W<sub>2</sub>AlSi<sub>3</sub> (P4mm) by the bands' velocities (r²SCAN, with PBEsol's spin-orbit correction) => plasma energy in r2SCAN, with any correction for spin-orbit coupling 3.59 eV
SrAu<sub>2</sub>Sb<sub>2</sub> (P2<sub>1</sub>/m) by the bands' velocities (r²SCAN, with PBEsol's spin-orbit correction) => plasma energy in r2SCAN, with any correction for spin-orbit coupling 3.54 eV
Ta<sub>3</sub>Mo (Fm-3m) by the bands' velocities (r²SCAN, with PBEsol's spin-orbit correction) => plasma energy in r2SCAN, with any correction for spin-orbit coupling 8.14 eV
Sc2NiPt (Fm-3m), spin-orbit: if heavy by the bands' velocities (r²SCAN, with PBEsol's spin-orbit correction) => plasma energy in r2SCAN, with any correction for spin-orbit coupling 5.60 eV
Pt4Au5 (I4/mmm) by the bands' velocities (r²SCAN, with PBEsol's spin-orbit correction) => plasma energy in r2SCAN, with any correction for spin-orbit coupling 5.13 eV
Na<sub>4</sub>HgIn<sub>3</sub> (P-4m2) by the bands' velocities (r²SCAN, with PBEsol's spin-orbit correction) => plasma energy in r2SCAN, with any correction for spin-orbit coupling 3.76 eV
NaCl-type tin arsenide by the bands' velocities (r²SCAN, with PBEsol's spin-orbit correction) => plasma energy in r2SCAN, with any correction for spin-orbit coupling 8.77 eV
Hf<sub>4</sub>C<sub>2</sub>N (C2/m) by the bands' velocities (r²SCAN, with PBEsol's spin-orbit correction) => plasma energy in r2SCAN, with any correction for spin-orbit coupling 3.33 eV
Mg<sub>3</sub>TaIr<sub>4</sub> (Im-3m), spin-orbit: if heavy by the bands' velocities (r²SCAN, with PBEsol's spin-orbit correction) => plasma energy in r2SCAN, with any correction for spin-orbit coupling 4.88 eV
Sc3In2Te6 (C2/m) by the bands' velocities (r²SCAN, with PBEsol's spin-orbit correction) => plasma energy in r2SCAN, with any correction for spin-orbit coupling 2.14 eV
MgHg<sub>2</sub> (I4/mmm) by the bands' velocities (r²SCAN, with PBEsol's spin-orbit correction) => plasma energy in r2SCAN, with any correction for spin-orbit coupling 6.44 eV
K<sub>2</sub>PtAg<sub>3</sub> (R-3m) by the bands' velocities (r²SCAN, with PBEsol's spin-orbit correction) => plasma energy in r2SCAN, with any correction for spin-orbit coupling 4.03 eV
Sc<sub>4</sub>Bi<sub>3</sub>Se (P4/mmm), spin-orbit: if heavy by the bands' velocities (r²SCAN, with PBEsol's spin-orbit correction) => plasma energy in r2SCAN, with any correction for spin-orbit coupling 2.78 eV
B2 OsAl by the bands' velocities (r²SCAN, with PBEsol's spin-orbit correction) => plasma energy in r2SCAN, with any correction for spin-orbit coupling 7.87 eV
ordered ZrSn<sub>1.5</sub>Si<sub>0.5</sub> (Pmma) by the bands' velocities (r²SCAN, with PBEsol's spin-orbit correction) => plasma energy in r2SCAN, with any correction for spin-orbit coupling 2.96 eV
Ta<sub>3</sub>NbC (C2/m) by the bands' velocities (r²SCAN, with PBEsol's spin-orbit correction) => plasma energy in r2SCAN, with any correction for spin-orbit coupling 4.90 eV
Sc<sub>3</sub>ReO (C2/m) by the bands' velocities (r²SCAN, with PBEsol's spin-orbit correction) => plasma energy in r2SCAN, with any correction for spin-orbit coupling 2.43 eV
Sc<sub>3</sub>Bi<sub>2</sub>Te (I4/mmm) by the bands' velocities (r²SCAN, with PBEsol's spin-orbit correction) => plasma energy in r2SCAN, with any correction for spin-orbit coupling 3.41 eV
Sr<sub>2</sub>PtGa (R3m) by the bands' velocities (r²SCAN, with PBEsol's spin-orbit correction) => plasma energy in r2SCAN, with any correction for spin-orbit coupling 4.14 eV
TaBe<sub>2</sub>B<sub>2</sub> (I4/mmm) by the bands' velocities (r²SCAN, with PBEsol's spin-orbit correction) => plasma energy in r2SCAN, with any correction for spin-orbit coupling 7.14 eV
Sc<sub>4</sub>SbTe<sub>3</sub> (I4/mmm) by the bands' velocities (r²SCAN, with PBEsol's spin-orbit correction) => plasma energy in r2SCAN, with any correction for spin-orbit coupling 4.02 eV
Rh<sub>5</sub>Sn (Cmmm) by the bands' velocities (r²SCAN, with PBEsol's spin-orbit correction) => plasma energy in r2SCAN, with any correction for spin-orbit coupling 4.19 eV
HfNb<sub>2</sub>C<sub>2</sub> (Immm) by the bands' velocities (r²SCAN, with PBEsol's spin-orbit correction) => plasma energy in r2SCAN, with any correction for spin-orbit coupling 4.04 eV
Sc4GeTe3 (R-3m), spin-orbit: if heavy by the bands' velocities (r²SCAN, with PBEsol's spin-orbit correction) => plasma energy in r2SCAN, with any correction for spin-orbit coupling 3.12 eV
Sc<sub>3</sub>Te<sub>4</sub> (R3m) by the bands' velocities (r²SCAN, with PBEsol's spin-orbit correction) => plasma energy in r2SCAN, with any correction for spin-orbit coupling 2.05 eV
HfZr3N4 (P-6m2), spin-orbit: if heavy by the bands' velocities (r²SCAN, with PBEsol's spin-orbit correction) => plasma energy in r2SCAN, with any correction for spin-orbit coupling 2.80 eV
ReAl (P4/nmm) by the bands' velocities (r²SCAN, with PBEsol's spin-orbit correction) => plasma energy in r2SCAN, with any correction for spin-orbit coupling 1.94 eV
WSi (P213), spin-orbit: if heavy by the bands' velocities (r²SCAN, with PBEsol's spin-orbit correction) => plasma energy in r2SCAN, with any correction for spin-orbit coupling 3.74 eV
A15 V3Sb (Pm-3n) by the bands' velocities (r²SCAN, with PBEsol's spin-orbit correction) => plasma energy in r2SCAN, with any correction for spin-orbit coupling 1.79 eV
NiAs-type scandium monotelluride (P6<sub>3</sub>/mmc) by the bands' velocities (r²SCAN, with PBEsol's spin-orbit correction) => plasma energy in r2SCAN, with any correction for spin-orbit coupling 3.12 eV
BaPb (Cmcm) by the bands' velocities (r²SCAN, with PBEsol's spin-orbit correction) => plasma energy in r2SCAN, with any correction for spin-orbit coupling 1.94 eV
Ti<sub>3</sub>Ir<sub>2</sub>In<sub>3</sub> (P-62m) by the bands' velocities (r²SCAN, with PBEsol's spin-orbit correction) => plasma energy in r2SCAN, with any correction for spin-orbit coupling 2.04 eV